Calculated properties

monoclinic Ba₂LaNbO₆ in C2/m, Ti on the Nb site, optimal growth conditions for forming the defect | r2SCAN with HSE06 band edges | formation energy for EF in the middle of the band gap 0.40 eV
tetragonal Rh₃PtIn₄ in I4/mmm | r2SCAN | principal component of the electric field gradient at the platinum site -3.54 ×10²¹ V/m² | quadrupole asymmetry parameter for platinum 0.00
rhombohedral InHf₂(PO₄)₃ in R3̄c, T/K = 300 | r2SCAN | median mean free path of heat-carrying phonons 1.6 nm | median phonon lifetime (heat-carrying modes) 0.86 ps
GaSb(100) [F4̄3m] grown on InGaAs₂(001) [P4̄m2] [zincblende (100)], fit 4 | r2SCAN+rVV10 | interfacial separation energy per unit area 1.92 J m-2
Y3Au4Ge4 in Immm | r2SCAN | principal component of the electric field gradient at the gold site -8.77 ×10²¹ V/m² | quadrupole asymmetry parameter for gold 0.87 | Au NQCC (absolute value) 116 MHz | highest Au NQR frequency 64.9 MHz
hexagonal Nb₂Mn₃Co in P6₃/mmc | r2SCAN + SOC | magnetocrystalline anisotropy K 1.66 MJ/m³ | E_MCA 0.22 meV per magnetic atom
monoclinic Cs₆Br₅ in C2/m | HSE06 | calculated band gap 0.61 eV
Sr3Ir2O9 in R-3c | r2SCAN + SOC | orbital moment μL of Ir for spins parallel to the c axis -0.040 Bohr magnetons | Ir orbital moment for magnetization along the a axis -0.011 Bohr magnetons
trigonal CsIrZnH₆ in P312 | r2SCAN | principal component of the electric field gradient at the iridium site 2.67 ×10²¹ V/m² | quadrupole asymmetry parameter for iridium 0.00
rhombohedral Rb₆OCl₃ in R3̄c | r2SCAN+rVV10 | principal component of the electric field gradient at the rubidium site -6.76 ×10²¹ V/m² | quadrupole asymmetry parameter for rubidium 0.17 | Rb NQCC (absolute value) 21.8 MHz | highest Rb NQR frequency 11.0 MHz | principal component of the electric field gradient at the oxygen site 0.29 ×10²¹ V/m² | quadrupole asymmetry parameter for oxygen 0.00
rhombohedral LaAlO₃ in R3̄c, H interstitial defect | HSE06 | ε(+/−) − Ev 4.30 eV | Ec − ε(+/−) 1.16 eV
SrAgSeF in P4/nmm | HSE06 + SOC | intrinsic a-axis conductivity per unit relaxation time (σa/τ) at T = 900 K 3.2e-05 ×10¹⁸ per Ω m s | undoped conductivity σ along lattice vector c divided by scattering time τ at 900 K 1.6e-05 ×10¹⁸ per Ω m s
trigonal HgGeSe in P3m1 | HSE06 + SOC | intrinsic a-axis conductivity per unit relaxation time (σa/τ) at T = 300 K 0.051 ×10¹⁸ per Ω m s | intrinsic a-axis conductivity per unit relaxation time (σa/τ) at T = 600 K 0.92 ×10¹⁸ per Ω m s | undoped conductivity σ along lattice vector c divided by scattering time τ at 300 K 0.12 ×10¹⁸ per Ω m s
monoclinic Cu₂Ga₂Te₃S in C2 | r2SCAN+rVV10 | one-dimensional rms displacement of Cu atoms at 0 K 0.052 Å | one-dimensional rms displacement of Ga atoms at 0 K 0.045 Å | one-dimensional rms displacement of Te atoms at 0 K 0.038 Å | one-dimensional rms displacement of S atoms at 0 K 0.050 Å
orthorhombic CaRhIn₄ in Pmma, hole carriers | HSE06 + SOC | thermopower at 600 K for a doping level of 1e+18 cm⁻³ 2 uV/K | thermopower at 600 K for a doping level of 1e+19 cm⁻³ 2 uV/K | thermopower at 600 K for a doping level of 1e+20 cm⁻³ 2 uV/K | thermopower at 600 K for a doping level of 1e+21 cm⁻³ 1 uV/K
monoclinic Pd₄Pt₂Zn in C2/m | r2SCAN | principal component of the electric field gradient at the platinum site -3.25 ×10²¹ V/m² | quadrupole asymmetry parameter for platinum 0.00
Pm-3m TmTl(100) on C2/c BiVO4(010) | r2SCAN+rVV10 with HSE06 band edges (remark: this method failed a lab check: a barrier's change between two metals on one substrate; 4f levels left out) | Schottky barrier to the conduction band 0.15 eV
monoclinic RbHB₂P₂O₉ in P2₁/c, T/K = 300 | r2SCAN | lattice thermal conductivity along the a axis 1.8 W/(m·K)
tetragonal Cr₂RhPt₉ in P4/mmm | r2SCAN + SOC | orbital moment μL of Rh for spins parallel to the c axis 0.051 Bohr magnetons | orbital magnetic moment of chromium with spins along [110] 0.114 Bohr magnetons | orbital magnetic moment of rhodium with spins along [110] 0.044 Bohr magnetons
TaNiB2 in Pnma | HSE06 + SOC | thermopower S (undoped, a direction, 300 K) 1 uV/K | thermopower S (undoped, a direction, 600 K) 2 uV/K
fibrous red phosphorus (P), conduction-band electrons | r2SCAN + SOC | thermopower at 600 K for a doping level of 1e+21 cm⁻³ -124 uV/K
NaBeVSe3 in Cmcm | r2SCAN + SOC | magnetocrystalline anisotropy K 0.084 MJ/m³ | E_MCA 0.064 meV per magnetic atom
wurtzite-derived Zn₂PN₃ | r2SCAN (remark: signs depend on the cell's orientation) | ionic contribution to the Pockels coefficient r23 -0.08 pm/V
cubic VCrFeSi in F4̄3m | r2SCAN | spin stiffness D 1570 meV Å² | exchange constant A 14 pJ/m